Computed values

Task: estimate the rev-vdW-DF2 result for ErHCl (#166) (remark: 4f moments left out).
Answer: areal magnetization of an isolated monolayer 0 μB per nm²